The recoil ejection of H from the surface of initially bare Si(100), with buckled dimers (p(2×2)), then modified (added H: 10.2 per nm²) (kick along the outward normal to the H atom, which has 1 H-Si bond to the surface and is outermost, 1.18 nm² cell at 0 K) was studied in r2SCAN molecular dynamics (remark: this method missed its lab check on differences between elements' cohesive energies), where its recoil ejection threshold equals 3.60 eV and its threshold recoil energy as a multiple of the removal energy without relaxation equals 1.03. The recoil ejection of Cl from the surface of initially clean Al(110) with 4.4 Cl atoms added per nm² (chlorine at the very top of the slab, attached through 1 Cl–Al bond, recoiling perpendicularly outward, 0 K, 0.90 nm² cell) was studied in r2SCAN molecular dynamics (remark: this method missed its lab check on differences between elements' cohesive energies), where its recoil ejection threshold equals 4.96 eV and its threshold recoil energy as a multiple of the removal energy without relaxation equals 1.31.